DFT results

DFT-LDA run on vanadium ditelluride, ultrathin sheet (remark: doubtful: it includes the strain energy of another functional's geometry) finished: energy of formation = -0.2 eV per atom
vdW-DF-cx run on Hf2Zr2CN3 [C2/m, #12], 2/2 superlattice finished: energy of formation = -1.9 eV per atom
PET-OMAD-S (machine-learned potential) run on PbSiGe2 [P3m1, #156] finished: energy of formation = 0.3 eV per atom
DFT-LDA run on Cs2SnGeBr6 [P4/mmm], 1 + 1 superlattice (remark: doubtful: it includes the strain energy of another functional's geometry) finished: energy of formation = -1.4 eV per atom
optB88-vdW run on LaYGe4 [P6/mmm, #191], 2/2 superlattice (remark: doubtful: it includes the strain energy of another functional's geometry) finished: energy of formation = -0.6 eV per atom
PW91 run on WSiC2 [P63mc, #186] finished: energy of formation = 0.3 eV per atom
DFT (PBE) run on AlInGa2SbAs3 [P3m1], 3 + 3 superlattice finished: energy of formation = -0.2 eV per atom
DFT (PBEsol) run on ZrSnSe2S2 [Cmmm, #65], 1/1 superlattice finished: energy of formation = -0.8 eV per atom
BLYP run on CdZnO2 [P-4m2, #115] (remark: doubtful: it includes the strain energy of another functional's geometry) finished: energy of formation = -1.3 eV per atom
DFT (PBEsol) run on HfScV2Al4Sb4 [C222, #21], 2/2 superlattice finished: energy of formation = -0.2 eV per atom
SevenNet-0 (machine-learned potential) run on MgZnCd2O4 [P-4m2], 1 + 1 superlattice finished: energy of formation = -1.5 eV per atom
DFT (r2SCAN) run on Ti2TaNbCu2Ru2 [Pmmm, #47], 1/1 superlattice finished: energy of formation = -0.2 eV per atom
DFT (PBEsol) run on MgLa2O4 [I4/mmm] finished: energy of formation = -3.3 eV per atom
MS2 run on Nb2PSbS2 [Cm, #8] (remark: doubtful: it includes the strain energy of another functional's geometry) finished: energy of formation = -0.7 eV per atom
DFT (PBE) run on TaZrNbN3 [P3m1] finished: energy of formation = -1.2 eV per atom
revPBE run on D019 Ti3Ga [P63/mmc, #194] (remark: doubtful: it includes the strain energy of another functional's geometry) finished: energy of formation = -0.3 eV per atom
DFT (r2SCAN) run on Pt2GeSi [Pmc21, #26] finished: energy of formation = -0.6 eV per atom
PET-OMAD-S (machine-learned potential) run on Ba4BiSb [P4/mmm, #123], 2/2 superlattice finished: energy of formation = -0.8 eV per atom
DFT-LDA run on Hg2SeTe [P3m1, #156] (remark: doubtful: it includes the strain energy of another functional's geometry) finished: energy of formation = -0.1 eV per atom
WC run on NaAgIn2Se4 [I-4, #82], 1/1 superlattice (remark: doubtful: it includes the strain energy of another functional's geometry) finished: energy of formation = -0.6 eV per atom
SCAN run on thallium(I) oxide, ultrathin sheet (remark: doubtful: it includes the strain energy of another functional's geometry) finished: energy of formation = -0.6 eV per atom
DFT (r2SCAN) run on PtRuNi2Ge4 [Pm] (remark: doubtful: it includes the strain energy of another functional's geometry) finished: energy of formation = -0.3 eV per atom
DFT (PBE) run on La2MnCoGe2 [P-4m2, #115] (remark: doubtful: it includes the strain energy of another functional's geometry) finished: energy of formation = -0.5 eV per atom
DFT (PBEsol) run on PdPtTe2Se2 [P3m1, #156], 2/2 superlattice finished: energy of formation = -0.4 eV per atom